DFT results

Formula & Space group & Case & Theory & Remark & Result \\
\hline
Ga1 La2 Ni2 & C2/c & (100) surface, slab thickness = 13.6 Å & HSE12 & - & density of states within about 0.2 eV of the Fermi level 0.360 states/eV per atom \\
Co3 Cu1 Ru1 & R3m & (11-20) surface, slab thickness = 7.6 Å & PBEsol & - & density of states within about 0.2 eV of the Fermi level 1.125 states/eV per atom; spin polarisation near the Fermi level -32.70 %; largest spin moment on one atom 1.861 μB \\
C2 In1 Sn1 Ti4 & P-6m2 & (11-20) surface, slab thickness = 6.2 Å & HSE12s & - & density of states within about 0.2 eV of the Fermi level 0.553 states/eV per atom \\
Co2 Y3 & - & (0001)-cut slab, roughly 12 angstroms thick & MS-B86bl & - & density of states within about 0.2 eV of the Fermi level 0.752 states/eV per atom \\
Cu1 In1 Y4 & P2_1/m & (010) surface, slab thickness = 10.4 Å & HSE06 & - & density of states within about 0.2 eV of the Fermi level 0.760 states/eV per atom \\
As1 Nb2 Ta1 & I-4 & (110) surface, slab thickness = 14.5 Å & optB88-vdW & - & density of states within about 0.2 eV of the Fermi level 0.823 states/eV per atom \\
Co2 Cs1 S2 & I4/mmm & (101) surface, slab thickness = 3.6 Å & r2SCAN & - & density of states within about 0.2 eV of the Fermi level 0.307 states/eV per atom; spin polarisation near the Fermi level -6.65 %; largest spin moment on one atom 1.446 μB \\
Cu1 Ni2 Ru1 & P4/mmm & - & OFR2 & - & density of states within about 0.2 eV of the Fermi level 1.205 states/eV per atom; mean Fermi velocity 2.459 10⁵ m/s \\
Al1 In1 Sc1 Y1 & F-43m & (110) surface, slab thickness = 5.0 Å & rev-vdW-DF2 & - & density of states within about 0.2 eV of the Fermi level 1.015 states/eV per atom \\
Ga2 Mg3 Rh1 & Immm & (010) surface, slab thickness = 8.8 Å & PBEsol & - & density of states within about 0.2 eV of the Fermi level 0.479 states/eV per atom \\
Sn2Se3 & R-3c & (10-11) surface, 8.7 Å film & r2SCAN & - & density of states within about 0.2 eV of the Fermi level 0.444 states/eV per atom \\
Co1 Fe1 & Pm-3m & (110) surface, slab thickness = 5.9 Å & HSE12s & - & density of states within about 0.2 eV of the Fermi level 0.118 states/eV per atom; spin polarisation near the Fermi level 60.72 %; largest spin moment on one atom 3.479 μB \\
Nb4 W3 & - & (0001)-cut slab, ~13 Å thick ({111} of the parent cubic lattice) & PBEsol & doubtful & density of states within about 0.2 eV of the Fermi level 0.790 states/eV per atom \\
Ge1 Se3 Sn1 & P-31m & freestanding sheet, 2-layer & rev-vdW-DF2 & - & density of states within about 0.2 eV of the Fermi level 0.466 states/eV per atom \\
Au1 Ni1 Pd2 & P4/mmm & - & PBEsol+SOC & - & density of states within about 0.2 eV of the Fermi level 1.125 states/eV per atom; largest spin moment on one atom 0.848 μB; largest orbital moment on one atom, in size 0.092 μB \\
Y5Pd4In & P4/mmm & (101) surface, 13.7 Å film & rMS-RPBEl & - & density of states within about 0.2 eV of the Fermi level 0.561 states/eV per atom \\
Ga3 Pt1 Ru2 & Cmmm & - & EV93 & - & density of states within about 0.2 eV of the Fermi level 0.221 states/eV per atom \\
Bi1 In4 & C2/m & (010) surface, slab thickness = 9.4 Å & rMS-RPBEl & - & density of states within about 0.2 eV of the Fermi level 0.494 states/eV per atom \\
Ge1 Sc2 & P4/nmm & - & HSE03 & - & density of states within about 0.2 eV of the Fermi level 0.421 states/eV per atom \\
As2 La2 Rh1 & P6_3/mmc & (11-20) surface, slab thickness = 6.4 Å & HSE06 & - & density of states within about 0.2 eV of the Fermi level 0.626 states/eV per atom \\
Ba1 P1 Ru1 Zn1 & P4/nmm & (100) surface, slab thickness = 4.0 Å & optB88-vdW & - & density of states within about 0.2 eV of the Fermi level 1.065 states/eV per atom \\
CoPd5 & Cmmm & (100) surface, 3.8 Å film & HSE06 & - & density of states within about 0.2 eV of the Fermi level 0.350 states/eV per atom; spin polarisation near the Fermi level -47.26 %; largest spin moment on one atom 2.575 μB \\
Ta3WMo2 & Cmmm & - & r2SCAN+SOC & - & density of states within about 0.2 eV of the Fermi level 0.724 states/eV per atom \\
ZrIn2Ga & I4/mmm & (100) surface, 8.2 Å film & PBEsol & - & density of states within about 0.2 eV of the Fermi level 0.759 states/eV per atom \\